First-principles data

| Formula | Symmetry | System | Theory | Remark | Density of states within about 0.2 eV of the Fermi level [states/eV per atom] |
|---|---|---|---|---|---|
| WMoN2 | P3m1 | +3% biaxial strain in the (10-10) plane | DFT (LDA) | doubtful: the average over energy may be far from the value at the Fermi level itself, and can even change the other way | 0.619 |